First-principles data

a-Al<sub>2</sub>O<sub>3</sub>/a-In<sub>3</sub>GaZn<sub>2</sub>O<sub>8</sub> interface with a nearby oxygen vacancy, depth in a-In<sub>3</sub>GaZn<sub>2</sub>O<sub>8</sub> = 2.6 Å, relative to interface 1 by TASK (remark: one site in one model; shallow levels aren't counted; the defect moves or rebonds away from this site; a lower structure may be missing) -> stable charge with the Fermi level at the VBM of amorphous In3GaZn2O8 2 e, stable charge with the Fermi level at the CBM of amorphous In3GaZn2O8 0.00 e
a-HfO<sub>2</sub>/a-In<sub>3</sub>GaZn<sub>2</sub>O<sub>8</sub> interface with a nearby oxygen vacancy, z = 2.8 Å into a-In<sub>3</sub>GaZn<sub>2</sub>O<sub>8</sub> (z = 0 at interface 2), bonding neighbors: 3 In, 1 Zn by HSE06 (remark: one site in one model; shallow levels aren't counted; a lower structure may be missing) -> stable charge with the Fermi level at the VBM of amorphous In3GaZn2O8 2 e, stable charge with the Fermi level at the CBM of amorphous In3GaZn2O8 0.00 e